Computed values

We ran rev-vdW-DF2//r2SCAN+rVV10 on the etch step (*N)SiF3 + HF(g) + HF(g) → *NH + HF(g) + SiF4(g) (HF breaking the last Si-N back bond, with a second HF as the proton's relay; once the site has reacted with 2 HF) on β-Si3N4(0001) at surface densities of 6.0 F nm⁻² and 6.0 NH nm⁻² (1.50 nm² surface cell) (remark: not checked against measurements) and found that its co-adsorption energy of both molecules before reaction (negative if bound) is -0.81 eV, its reaction energy (from the separated reactants to the separated products) is -0.79 eV, its reaction energy (from the separated reactants to the adsorbed products, before desorption) is -1.33 eV and its desorption energy of both gaseous products is 0.54 eV.
We ran DD-PBE0 on HSE06 geometries on F_N-Mg_Ga in hexagonal gallium mononitride (charge 0, spin 1/2, about C1 symmetry, nucleus: N with 4 Ga at 1.93 to 1.95 Å, 1.95 Å from the atom with the most spin) (remark: this charge is never the stable one) and found that its isotropic ¹⁴N hyperfine coupling a is 33.5 MHz, its axial ¹⁴N hyperfine coupling b (A∥ = a + 2b) is 3.53 MHz, its quadrupole coupling eQVzz/h of ¹⁴N is -0.10 MHz and its net spin on the atom (in its Voronoi cell) is 0.079 electrons.
We ran harmonic transition-state theory on r2SCAN+rVV10//rev-vdW-DF2 on the reaction COOH* → CO2* + H* on Al-terminated Ni2Al3(10-11) (remark: the same calculation in rev-vdW-DF2 missed its lab check on barriers) and found that its log10 of the forward rate constant in s⁻¹ (200 °C) is 3.5, its log10 of the forward rate constant in s⁻¹ (300 °C) is 5.1, its log10 of the forward rate constant in s⁻¹ (400 °C) is 6.2 and its log10 of the backward rate constant in s⁻¹ (300 °C, per site at unit coverages) is -3.3.
We ran DD-r2SCAN on Ge_Al-Mg_Al in wurtzite aluminium nitride (most stable configuration of each charge state) (remark: not checked against measurements) and found that its lowest principal value of the elastic dipole (positive if it expands the crystal) (charge +1, Fermi level at the valence band top) is 5.9 eV, its middle principal value of the elastic dipole (positive if it expands the crystal) (charge +1, Fermi level at the valence band top) is 6.2 eV and its highest principal value of the elastic dipole (positive if it expands the crystal) (charge +1, Fermi level at the valence band top) is 11.0 eV.
When the reaction N2H4* → 2 NH2* on Ru(10-15) precovered with 1.2 chd per nm² (1.69 nm² cell, chd: 1,3-cyclohexadiene) is calculated with harmonic transition-state theory on RPBE//rev-vdW-DF2, the log10 of the forward rate constant in s⁻¹ (200 °C) is 11.7, the log10 of the forward rate constant in s⁻¹ (300 °C) is 12.0, the log10 of the forward rate constant in s⁻¹ (400 °C) is 12.2 and the log10 of the backward rate constant in s⁻¹ (300 °C, per site at unit coverages) is -10.3.
When the Au_Al defect in α-aluminum(III) oxide (charge +1, spin 1/2, about C1 symmetry, nucleus: Al with 6 O at 1.82 to 2.02 Å, 2.86 Å from the atom with the most spin) is calculated with DD-PBE0 on HSE06 geometries (remark: the isotropic part lacks core polarization), the isotropic ²⁷Al hyperfine coupling a is -6.75 MHz and the axial ²⁷Al hyperfine coupling b (A∥ = a + 2b) is 0.45 MHz.
We ran RPBE//rev-vdW-DF2 on conversion of the ring species cyclo[CCCH2CHCCHCH2CH]* to cyclo[CCCHCH2CHCCHCH]* with release of H* onto Pt(111) and found that its activation barrier from the adsorbed reactant is 1.10 eV.
When a shorted capacitor of wurtzite Al0.67Sc0.33N (0001) between Ti-ended TiN(111) electrodes (8 cation planes thick, ordered alloy with zigzag chains of the rarer cation, rock-salt TiN strained to fit the film, abrupt single-domain model, with 1 N removed and 1 O added for each outermost cation at its top interface) is calculated with LDA on r2SCAN+rVV10 geometries (remark: not checked against measurements; the electrode is strained by up to 5.6%; a band edge is near the Fermi level in r2SCAN+rVV10, so carriers may spill into the film), the difference between the polarities in the two interfaces' mean electron barrier (polarized up minus down) is -1.00 eV.
We ran transition-state theory on r2SCAN+rVV10 on the reaction SiH2(g) + CH3* → CH2(SiH3)* (insertion in a surface bond) at a surface Si atom on 3C-SiC(001)-2×1 with H on all other surface sites (neighbouring Si capped by H, 1.52 nm² simulation cell) (remark: not checked against measurements; a structure isn't fully relaxed) and found that its log10 of the rate of crossing the barrier in s⁻¹ (from the gas at 1 Torr, per free site, 1100 °C) is 1.7, its log10 of the rate of crossing the barrier in s⁻¹ (from the gas at 1 Torr, per free site, 1350 °C) is 2.0 and its log10 of the rate of crossing the barrier in s⁻¹ (from the gas at 1 Torr, per free site, 1600 °C) is 2.2.
We ran HSE06 on Ga_Si-Ga_Si in alpha-quartz silicon(IV) oxide (charge -1, spin 1/2, about C1 symmetry, nucleus: Si with 4 O at 1.58 to 1.63 Å, 3.62 Å from the atom with the most spin) and found that its net spin on the atom (in its Voronoi cell) is 0.000 electrons.
When Au on Si's site next to In on Si's site in diamond cubic Si (space group Fd-3m) (charge +1, spin 1/2, about Cs symmetry, nucleus: In with 3 Si at 2.54 to 2.55 Å and 1 Au at 2.73 Å, part of the defect, 4.03 Å from the atom with the most spin) is calculated with PBEsol on HSE06 geometries (remark: the isotropic part lacks core polarization), the isotropic ¹¹⁵In hyperfine coupling a is -37.0 MHz and the axial ¹¹⁵In hyperfine coupling b (A∥ = a + 2b) is 13.0 MHz.
We ran r²SCAN on Cl bound to the N vacancy in orthorhombic MoN (molybdenum mononitride) (space group Pnma) (Cl with 6 Mo and 7 N neighbors) and found that its Bader charge of Cl is -0.83 e and its Bader volume of Cl is 13.2 Å³.
We ran PBEsol on r2SCAN geometries on Ni impurity in hexagonal MoC (molybdenum monocarbide) (space group P-6m2) (element-rich limits at μi = μi(pure element) or where a vacancy formation energy reaches zero, other compounds neglected) (remark: the same calculation in r2SCAN missed its lab check) and found that its equilibrium activation energy of diffusion by Mo vacancies, from its most stable site (Mo-rich) is 8.84 eV, its equilibrium activation energy of diffusion by C vacancies, from its most stable site (Mo-rich) is 4.45 eV, its equilibrium activation energy of diffusion by Mo vacancies, from its most stable site (C-rich) is 8.39 eV and its equilibrium activation energy of diffusion by C vacancies, from its most stable site (C-rich) is 5.80 eV.
When nickel thermal ALD on Ni(111), precursor Ni(CH2CHCH2)2, second reactant O2, third reactant CH3OH (doses: 10 Pa for 2 s then 100 Pa for 10 s then 100 Pa for 10 s, with 5 s purges) is calculated with a mean-field microkinetic model on rev-vdW-DF2 (worse than guessing on published processes) (remark: this model missed its lab check; may miss an oxide, with no Hubbard U; the model has no sink for the precursor's carbon, so any that stays limits growth; saturation is unsure, as dense layers rebuild the surface; no growth of Ni, with solid NiO favoured; that may be false, as this functional puts deposition too far uphill), the net Ni growth per cycle (100 °C) is 0.00 atoms/nm².
We ran LC-ωPBE-D3(BJ)/SMD//B3LYP-D4 on the aqueous cleavage of the Ti-N bond of Ti(OH)3-NHTi(OH)3 (a cluster model of the oxidised surface of a nitride of Ti) by two HF (3 further explicit waters, etchant at 1 mol/L, its parts already together, a path on which the metal first binds the new group) (remark: this method missed its lab check; the change with temperature is unreliable; the metal has fewer neighbors than in many solids, so may react far more easily than its film; the metal may hold too few waters; ωB97M-V's barriers on metals are below measured ones; forms with a further bridge, which can be much lower, were left out) and found that its log10 of the Eyring rate per bond in s⁻¹ (80 °C, 1 mol/L of preassociated etchant) is 6.9.
We ran RPBE//r2SCAN+rVV10 on the etch step (*Ge)2(*GeH)GeF + HF(g) + NH3(g) → (*Ge)2GeF2 + *GeH2 + NH3(g) (HF breaking the Ge-Ge dimer bond, with NH3 as the proton's relay) on Ge(100)-(2×1), with one H on each dimer atom (1.28 nm² cell) (remark: r2SCAN+rVV10 missed its lab check on barriers) and found that its activation barrier (from the adsorbed state) is 0.85 eV and its overall barrier (largest rise from any state to a later one, desorption included) is 0.85 eV.